Within r²SCAN+rVV10, BaNbO₃(100) (Pm3̄m) with a Cr(100) (Im3̄m) overlayer is found to have a work of separation (WoS) of 3.80 J m⁻², a shortest distance across the interface of 1.96 angstrom and a contact potential difference Φ(Cr) − Φ(BaNbO₃) of 1.33 eV.
Within r²SCAN+rVV10, Ca₂Si(001) (Pnma) with a Co₂MnSi(211) (Fm3̄m) overlayer (remark: this method failed a lab check: work of separation) is found to have a work of separation (WoS) of 2.12 J m⁻².
Si₃N₄(101̄0) (P6₃/m) contacted by MoP(101̄1) (P6̄m2) was studied in r²SCAN+rVV10 with HSE06 band edges (remark: this method failed a lab check: a barrier's change between two metals on one substrate), where its Φ_Bn equals 3.77 eV and its Φ_Bp equals 2.02 eV.
Within r2SCAN meta-GGA, alpha-TaBiO₄ is found to have a shear modulus μ of 49 GPa and an E of 126 GPa.
AlN/In0.0625Al0.8125Ga0.125N on AlN(0001) was studied in HSE06 + spin-orbit coupling (remark: this method failed a lab check: barrier for holes), where its valence-band offset (AlN minus In₀.₀₆₂₅Al₀.₈₁₂₅Ga₀.₁₂₅N) equals -0.238 eV.
CuSbS₂(001) (Pnma) with a HfS₂(0001) (P3̄m1) overlayer, fit 2 was studied in r²SCAN+rVV10, where its work of separation (WoS) equals 0.276 J m⁻², its shortest distance across the interface equals 3.24 angstrom and its interface dipole equals 0.874 eV.
Within r²SCAN+rVV10 with HSE06 band edges, GaSb(110) (F4̄3m) deposited on BaSe(100) (Fm3̄m) is found to have a valence-band offset (GaSb minus BaSe) of 1.35 eV and a conduction-band offset (GaSb minus BaSe) of -0.706 eV.
Bi₂Se₃(0001) (R3̄m) with a SrV₂O₆(100) (Pnma) overlayer was studied in r²SCAN+rVV10, where its work of separation (WoS) equals 0.126 J m⁻², its shortest distance across the interface equals 2.83 angstrom and its interface dipole equals 0.481 eV.